antimonyl bromide, isolated sheet by LDA => average in-plane Young's modulus of the sheet 99.52 N/m
In2Ga2AsSb3 (space group R3m) by PBEsol => formation energy from the elements -0.12 eV atom⁻¹
Sn₂Cu₂AuAg₃ (space group Pm) by PET-MAD-S 1.6 (machine-learned potential) => formation energy from the elements 0.07 eV atom⁻¹
MoWTe₄ (space group P6̄m2), under 4 GPa by GW (G0W0 from PBEsol) => computed lowest direct band-gap energy E_dir 1.094 eV